DFT-r2SCAN run on HfOI2 (Immm) finished: elastic shear modulus = 19 GPa, Young modulus = 48 GPa